Within LAK with a full core hole on r²SCAN geometries, an O atom (neighbours Ga at 1.93 Å (which has 6 O), Zn at 1.94 Å (5 O), In at 2.07 Å (5 O)) in a-InGaZnO4 (quenched sample no. 5, free of defects, convolved with a 1 eV broadening function, energies calibrated on the observed peak of ZnO) (remark: such values missed their lab check; a learned potential made the glass) is found to have an onset of the O K-edge absorption (where the cross-section reaches 0.25 Mb) of 531.53 eV, a centroid of the O K-edge absorption (over 528 to 548 eV) of 538.66 eV, a peak energy of the O K-edge absorption (1st of 3 peaks) of 534.4 eV, a peak energy of the O K-edge absorption (2nd of 3 peaks) of 540.6 eV and a peak energy of the O K-edge absorption (3rd of 3 peaks) of 546.3 eV.